Calculations on an ordered monolayer of the carboxylic acid C19H38O2 (R-COOH → RCOO* + ½ H2, R = octadecyl) on adsorbate-free Ru(0001) surface (3.97 molecules per nm², 1 per cell) with BEEF-vdW on rev-vdW-DF2 geometries (remark: this kind of calculation missed its lab check; such changes were mostly too negative) yield a ΔWF upon coating of -1.53 eV.
With r2SCAN+rVV10//rev-vdW-DF2, we obtain for the reaction Co(tmeda)Cl2* → Co(CH3N(CH2)CH2CH2N(CH3)CH3)Cl2* + H* on Si-terminated CoSi2(111) precovered with 2.7 N(CH3)2 per nm² (1.49 nm² cell, tmeda: tetramethylethylenediamine) (remark: the same calculation in rev-vdW-DF2 missed its lab check on clean surfaces' barriers; further bonds break past the saddle) an ETS − E(gas-phase reactant) of 0.35 eV.